DFT results

At the HISS level, MgBe2Se3 (Cmc2_1) shows a theoretical electronic band gap at the HISS level of 4.78 eV and a theoretical Eg^dir − Eg (HISS) of 0.07 eV.
At the r2SCAN, at 300 K with vibrations level, CdGa4As4S (R3m) shows a mean atomic volume at T = 300 K (r²SCAN, lattice vibrations included) of 23.37 Å³/atom.
At the DFT-r2SCAN level, Ag2ZnSnS4 (I-4) shows a bulk modulus B of 62 GPa.
At the DFT-r2SCAN level, V4BeC2 (Cmcm) shows a net spin moment of 0.00 Bohr magnetons per atom.
At the r2SCAN+rVV10 level, the (201) Sc2SnTe4 surface (C2/m) shows a surface energy σ of 0.41 J/m2.
At the r2SCAN+rVV10 level, the (102) Cu2AlBSe4 surface (I-4) shows a surface energy σ of 0.60 J/m2.
According to DFT-r2SCAN, dreyerite (BiVO4) has a calculated density of 6.26 g/cc, an E_hull (compound itself excluded from the hull) of -61 meV per atom and a cohesive energy of the solid of 5.17 eV/atom. Measurements on it find a density of 6.25 g/cm³ (dreyerite, X-ray).
At the DFT-r2SCAN level, Fe2Co2Al7 (I4/mmm) shows a ΔHf of -0.34 eV/atom.
According to DFT-r2SCAN, Ce2Co15Al2 (R-3m) has a calculated density of 8.19 g/cc, an E_hull (compound itself excluded from the hull) of 44 meV per atom, a cohesive energy of the solid of 4.64 eV/atom and a density of states at the Fermi energy of 0.74 per eV per atom.
According to DFT-r2SCAN, Sc3TaCo4 (P4/mmm) (remark: the magnetic order is undecided) has a net spin moment of 0.28 Bohr magnetons per atom.
At the DFT-r2SCAN level, CaYAlSiO6 (Pc) shows a calculated density of 4.79 g/cc, an E_hull (compound itself excluded from the hull) of 115 meV per atom and a cohesive energy of the solid of 6.51 eV/atom.
According to r2SCAN+rVV10, Sc5GaTe4 (I4/m) has a cell volume per atom of 24.6 Å³/atom.
According to DFT-r2SCAN, the (211) surface of RbPd4Sb12 (Im-3) has a surface energy σ of 0.53 J/m2.
According to Meep, on r2SCAN, Pd9Te4 (P2_1/c) has an ER of the wire-grid polarizer (WGP) at 365 nm of 23.0 dB and a transmission of the wire grid at 365 nm of 65 %.
At the HSE06+D3 level, Sr2SCl2 (R-3m) shows a net spin moment of 0.00 Bohr magnetons per atom.
According to DFT-r2SCAN, YCuSb2 (P4/nmm) has a shear modulus G of 29 GPa and a modulus of elasticity of 77 GPa.
At the DFT-r2SCAN level, wolframite InTaO4 shows a high-frequency dielectric constant ε∞ (r2SCAN) of 4.49.
At the r2SCAN+rVV10 level, the (11-20) surface of Ca3Au4 (R-3) shows a surface energy σ of 0.99 J/m2.
According to r2SCAN+U, Fe2Ga2Sb2O9 (Pbam) has a shear modulus G of 55 GPa and a modulus of elasticity of 139 GPa.
According to r2SCAN+rVV10, the (103) Tm2Hg surface (I4/mmm) has a surface energy σ of 1.21 J/m2.
At the DFT-HSE06 level, MgCdGe2P4 (I-4) shows a theoretical smallest direct band-gap energy Eg,dir of 2.15 eV.
According to DFT-r2SCAN, Ti3In2 (P4/m) has a calculated density of 6.57 g/cc, an E_hull (compound itself excluded from the hull) of 16 meV per atom, a cohesive energy of the solid of 4.00 eV/atom and a density of states at the Fermi energy of 0.50 per eV per atom.
At the DD-RSH-CAM with spin-orbit coupling level, ordered In0.25Al0.75Sb (P-43m) shows a theoretical band-gap energy of 1.32 eV.
At the DFT-r2SCAN level, V7Pd (Im-3m) shows a shear modulus G of 44 GPa and a modulus of elasticity of 124 GPa.